compound & space group & case & method & E$_{form}$ [eV] \\
\hline
Cd$_4$MgTe$_5$ & I$\bar{4}$m2 & neutral V$_\text{Te}$ defect, Te-rich conditions & r2SCAN+rVV10 & 2.81 \\
post-perovskite CaO$_3$Rh & - & neutral V$_\text{O}$ defect, O-rich conditions & r²SCAN & 3.11 \\
orthorhombic yttrium orthochromite & - & neutral V$_\text{Cr}$ defect, Cr-rich conditions & r²SCAN & 6.54 \\
Ag$_4$La$_3$Sn$_4$ & Immm & neutral V$_\text{La}$ defect, La-rich conditions & r²SCAN & 3.99 \\
CsAu2Bi2 & C2/m & neutral Bi vacancy, Bi-rich & r2SCAN+rVV10 & 0.87 \\
HgLa$_3$O$_2$ & Immm & neutral V$_\text{O}$ defect, O-rich conditions & r²SCAN & 6.49 \\
Au$_3$Ba$_3$Zn$_2$ & Cmcm & neutral V$_\text{Zn}$ defect, Zn-rich conditions & r²SCAN & 0.28 \\
AsInSe & C2/m & neutral V$_\text{Se}$ defect, Se-rich conditions & r2SCAN+rVV10 & 2.26 \\